Calculated properties

MoTa(010) (Cmmm), 14.0 Å film | GGA-PBE | electronic density of states near the Fermi level (within about 0.2 eV): 0.791 states/eV per atom
B2 OsTi (Pm-3m) | GGA-PBEsol | electronic density of states near the Fermi level (within about 0.2 eV): 0.213 states/eV per atom
InNi<sub>2</sub>Sc<sub>2</sub> (P4/mbm) | GGA-PBEsol (remark: doubtful) | electronic density of states near the Fermi level (within about 0.2 eV): 0.622 states/eV per atom
carborundum(010) (Cm), 7.2 Å film | GGA-PBEsol | electronic density of states near the Fermi level (within about 0.2 eV): 0.225 states/eV per atom
Ni<sub>3</sub>Pd, (110)-oriented film, about 8 Å thick ({111} on the underlying cubic axes), with Pt for the outermost Pd | GGA-PBEsol | electronic density of states near the Fermi level (within about 0.2 eV): 1.724 states/eV per atom | spin polarization near E<sub>F</sub>: -76.59 % | max. atomic spin moment m<sub>s</sub>: 0.809 μB
tetrataenite (FeNi), (101) facet, 10.3 Å film | revPBE | electronic density of states near the Fermi level (within about 0.2 eV): 0.873 states/eV per atom | spin polarization near E<sub>F</sub>: -61.74 % | max. atomic spin moment m<sub>s</sub>: 2.835 μB
Fe<sub>2</sub>MoTi(110) (P4/mmm), 6.3 Å film | DFT-LDA | electronic density of states near the Fermi level (within about 0.2 eV): 0.943 states/eV per atom | spin polarization near E<sub>F</sub>: 3.37 % | max. atomic spin moment m<sub>s</sub>: 1.109 μB
CrVH(010) (Cm), 7.2 Å film | GGA-PBE (remark: doubtful) | electronic density of states near the Fermi level (within about 0.2 eV): 0.789 states/eV per atom